{"compound": "WFeB4", "space_group": "#187", "method": "DFT (r2SCAN)", "density of states at the Fermi energy [per eV per atom]": 0.22}
{"compound": "CoNiIr2", "space_group": "#119", "method": "DFT (r2SCAN)", "density of states at the Fermi energy [per eV per atom]": 0.73}